crystal & space group & system & functional & remark & result \\
\hline
NaLiTa$_2$S$_4$ & P$\bar{3}$m1 & - & HSE06 & - & cell volume per atom 16.5 Å3/atom \\
WTeO$_6$ & P2/m & - & r2SCAN & - & electron band mass 0.46 m₀ \\
CaZnTi$_4$O$_8$ & Amm2 & - & r2SCAN+D3(BJ) & - & density of states within about 0.4 eV of the Fermi energy 0.419 states/eV per atom \\
ScLiHfSe$_4$ & Imma & - & r2SCAN & - & formation energy from the elements -1.72 eV/atom \\
Al$_4$Co$_5$ & I4/mmm & in the unit cell of Fe$_4$Co$_5$ & HSE06 & doubtful & spin polarisation near the Fermi level 41.94 % \\
TaMo$_3$ & Immm & - & PET-OMAD-S (machine-learned potential) & - & cell volume per atom 15.8 Å3/atom \\
Ta$_2$MnS$_2$Se$_4$ & P3m1 & ferromagnetic (0001) sheets with alternating magnetization & r2SCAN+rVV10 & - & total magnetic moment per atom 0.00 μB per atom \\
CrAl$_2$Mo$_2$C$_5$ & R3m & - & r2SCAN & - & total magnetic moment per atom 0.13 μB per atom \\
BaMgCu$_2$P$_2$ & P$\bar{3}$m1 & +1.5% (10$\bar{1}$0) biaxial strain & PBEsol & - & cell volume per atom 18.5 Å3/atom \\
Pd$_3$In & Pm$\bar{3}$m & +1.6% strain along the [111] axis, no transverse cell relaxation & vdW-DF3-opt1 & - & density of states within about 0.2 eV of the Fermi energy 0.838 states/eV per atom; average electron speed at the Fermi level 3.450 10⁵ m/s; strain energy per atom 3.066 meV/atom; uniaxial stress (tension positive) 3.914 GPa \\
Sr2Ca2SiGe & Imma & +1.5% biaxial strain in the (001) plane & PBEsol & - & electron band mass 0.31 m₀ \\
C4H12Si & Pnma & at 4 GPa & HSE06+D3 & - & cell volume per atom 7.3 Å3/atom \\